We ran r2SCAN+rVV10 with HSE06 band edges on the Pt2Si(100)/Cu2CdGeTe4(001) interface (remark: this method failed a lab check: a barrier's change between two metals on one substrate) and found that its electron barrier height is 0.305 eV and its hole barrier height is 0.220 eV.

When the Hf2S(10-10)/KHoS2(0001) interface is calculated with r2SCAN+rVV10 with HSE06 band edges (remark: this method failed a lab check: a barrier's change between two metals on one substrate; 4f levels left out), the electron barrier height is 2.90 eV and the hole barrier height is 0.278 eV.

We ran r2SCAN+rVV10 with HSE06 band edges on the NiSb2(110)/AlGaAs2(112) [zincblende (110)] interface (remark: this method failed a lab check: a barrier's change between two metals on one substrate) and found that its electron barrier height is 1.04 eV and its hole barrier height is 0.705 eV.

We ran r2SCAN with HSE06 band edges on the InAlAs2(110)/YSb interface (remark: this method failed a lab check: a barrier's change between two contacts on one III–V crystal; this method failed a lab check: a barrier's change between two nitrides or other such compounds on Si or Ge) and found that its electron barrier height is -0.0411 eV and its hole barrier height is 1.40 eV.